Calculated properties

[PBE0-D3(BJ)/SMD//B3LYP-D4 with no outer waters] reaction [Mn(H2O)6]²⁺ + C10H12N2O8⁴⁻ = [Mn(C10H12N2O8)(H2O)]²⁻ + 5 H2O in water, ligand, in any protonation state: ethylenediaminetetraacetate (remark: the same calculation in ωB97M-V/SMD missed its lab check; the method's mean absolute error on like measurements is 10.0 log units): log K for binding at 25 °C = 40.6